Simulation summary

Ni2RhTe6(11-20) surface [No. 162], 10.1 Å thick film by r²SCAN+rVV10 → electronic DOS in a window of about ±0.2 eV centered on the Fermi energy 0.528 states/eV per atom
PtHf3S8, neutral missing S atom (v_{S}) (site 4 of 4) in a sheet, 36-atom cell, chemical potentials of the pure elements by HSE06 (remark: doubtful: it includes the strain energy of another functional's geometry) → defect formation energy 1.8 eV